Computed values

When interstitial O in non-crystalline InGaZnO4 (site average) is calculated with HSE06 + transition-state theory with r²SCAN prefactors (remark: a learned potential made the glass; not checked against measurements; it may sooner change its charge at some sites; a lower hop is often missed), the log10 of the lowest-barrier hop rate per second, charge -2, spare oxide ion moving on, at 100 °C is 0.6, the log10 of the lowest-barrier hop rate per second, charge -2, spare oxide ion moving on, at 250 °C is 4.2 and the log10 of the lowest-barrier hop rate per second, charge -2, spare oxide ion moving on, at 400 °C is 6.2.